Task: estimate the rev-vdW-DF2 result for cyclo-CH$_2$CH$_2$CH$_2$CH$_2$CH$_2$CH_ads at the Ir(111) surface.
Answer: Bader charge on the adsorbate (net) 0.02 e, work function shift on adsorption at 1 adsorbate per 1.03 nm² -1.01 eV and highest unscaled harmonic adsorbate frequency ω$_{max}$ 2970 cm^-1